DFT results

[BEEF-vdW] NbWS₂Se₂ (P6̄m2): near-Fermi-level density of states (DOS, window half-width ≈ 0.2 eV) = 0.468 states/eV per atom
[HSE06] CoIrRuNb (Pmmm), -0.8% equibiaxial strain in (001): near-Fermi-level density of states (DOS, window half-width ≈ 0.2 eV) = 0.463 states/eV per atom, mean magnitude of the group velocity on the Fermi surface = 6.007 10⁵ m/s, total energy per atom referenced to zero strain = 2.921 meV atom⁻¹, mean in-plane normal stress in the tension-positive convention = -4.316 GPa
[PBEsol] RuNb₂ (P3̄m1), at 2 GPa: near-Fermi-level density of states (DOS, window half-width ≈ 0.2 eV) = 0.487 states/eV per atom
[LDA] GaPd₂Mg (P4/mmm): near-Fermi-level density of states (DOS, window half-width ≈ 0.2 eV) = 0.443 states/eV per atom, mean magnitude of the group velocity on the Fermi surface = 6.388 10⁵ m/s
[SCAN] TiRuAl5 (P4/mmm): near-Fermi-level density of states (DOS, window half-width ≈ 0.2 eV) = 0.377 states/eV per atom
[LDA] TiNi2 (Cmcm), +1% uniaxial strain along [010] (remark: doubtful: the average over energy may be far from the value at the Fermi level itself, and can even change the other way): near-Fermi-level density of states (DOS, window half-width ≈ 0.2 eV) = 0.895 states/eV per atom
[SOGGA] AlAgCsF₆ (C2), lattice fixed to that of RbAgAlF₆: near-Fermi-level density of states (DOS, window half-width ≈ 0.2 eV) = 0.701 states/eV per atom
[HSE06] Sn₄NiCo (P4/mmm): near-Fermi-level density of states (DOS, window half-width ≈ 0.2 eV) = 0.267 states/eV per atom
[v2-sregTM] MnP-type NiSi (Pnma) (remark: doubtful): near-Fermi-level density of states (DOS, window half-width ≈ 0.2 eV) = 0.246 states/eV per atom
[r2SCAN+SOC] NbRh5 (Cmmm): near-Fermi-level density of states (DOS, window half-width ≈ 0.2 eV) = 0.761 states/eV per atom
[PBEsol] Si₄C₃Ge (P4̄3m), +1.5% equibiaxial strain in (001) (remark: doubtful: the k-mesh, or the interpolation on it, may be too coarse): near-Fermi-level density of states (DOS, window half-width ≈ 0.2 eV) = 0.136 states/eV per atom
[AM05+SOC] V2BC (Amm2): near-Fermi-level density of states (DOS, window half-width ≈ 0.2 eV) = 0.512 states/eV per atom
[HSE06] GaCd (P6̄m2): near-Fermi-level density of states (DOS, window half-width ≈ 0.2 eV) = 0.349 states/eV per atom
[r2SCAN] Ir2Si3 (P63/mmc): near-Fermi-level density of states (DOS, window half-width ≈ 0.2 eV) = 0.292 states/eV per atom
[r2SCAN] MgNiPtZn (F-43m) (remark: doubtful: the cells may be in different spin or electronic states, so their differences needn't come from the stated change): near-Fermi-level density of states (DOS, window half-width ≈ 0.2 eV) = 0.456 states/eV per atom, mean magnitude of the group velocity on the Fermi surface = 5.545 10⁵ m/s, Drude plasma energy ħω_p averaged over directions = 6.116 eV, bulk resistivity × MFP, directional mean = 9.417 10⁻¹⁶ Ω m²
[LAK] WOF3 (Cmcm): near-Fermi-level density of states (DOS, window half-width ≈ 0.2 eV) = 0.730 states/eV per atom
[PBEsol] HfPtAu2 (P4/mmm): near-Fermi-level density of states (DOS, window half-width ≈ 0.2 eV) = 0.967 states/eV per atom, mean magnitude of the group velocity on the Fermi surface = 3.035 10⁵ m/s
[PBEsol+SOC] NiB (P6₃/mmc): near-Fermi-level density of states (DOS, window half-width ≈ 0.2 eV) = 0.586 states/eV per atom
[TASK] Sn₂Ag (I4/mcm): near-Fermi-level density of states (DOS, window half-width ≈ 0.2 eV) = 0.356 states/eV per atom
[BEEF-vdW] SnCd₂SiAs₄ (I4̄2m), +3.6% [100] uniaxial strain: near-Fermi-level density of states (DOS, window half-width ≈ 0.2 eV) = 0.153 states/eV per atom, total energy per atom referenced to zero strain = 4.194 meV atom⁻¹, σ (uniaxial, tension positive) = 1.452 GPa
[MS-PBEl] AgMo₃ (P2/m): near-Fermi-level density of states (DOS, window half-width ≈ 0.2 eV) = 0.744 states/eV per atom, mean magnitude of the group velocity on the Fermi surface = 3.940 10⁵ m/s
[OFR2] AlLaSn (P63/mmc) (remark: doubtful): near-Fermi-level density of states (DOS, window half-width ≈ 0.2 eV) = 0.242 states/eV per atom
[HSE06] layered MoLiO₂ (R3̄m), at 2 GPa: near-Fermi-level density of states (DOS, window half-width ≈ 0.2 eV) = 0.181 states/eV per atom, mean magnitude of the group velocity on the Fermi surface = 8.407 10⁵ m/s
[AM05] Cu₄Au (I4/m): near-Fermi-level density of states (DOS, window half-width ≈ 0.2 eV) = 0.296 states/eV per atom